ZnSbBiO in P4/nmm, at 3 GPa | LDA | DOS near E_F (about ±0.2 eV): 0.267 states/eV per atom
cubic MnRh2Sn in Fm-3m, keeping the MnRh2Ge lattice | WC | DOS near E_F (about ±0.2 eV): 0.479 states/eV per atom | mean carrier speed at the Fermi energy: 4.270 10⁵ m/s | spin polarization near E_F: -0.98 % | highest spin magnetic moment among all atomic sites: 3.563 μB
A15 Ta3Si | SCAN | DOS near E_F (about ±0.2 eV): 1.073 states/eV per atom
BaAu5 in P6/mmm, +4.5% uniaxial strain along [1-100], other dimensions held | PBEsol+SOC (remark: doubtful: the k-mesh, or the interpolation on it, may be too coarse) | DOS near E_F (about ±0.2 eV): 0.457 states/eV per atom